Computed values

[Ga(NH3)(OH)(H2O)4]2+ cation in aqueous media, octahedral, spin multiplicity 1 / ωB97M-V/SMD//B3LYP-D4 with no outer waters / WBI(Ga–NH3) 0.46 / Wiberg index W_Ga–OH 0.68 / smallest Wiberg bond order among the Ga–OH2 bonds 0.34 / max. WBI(Ga–OH2) 0.35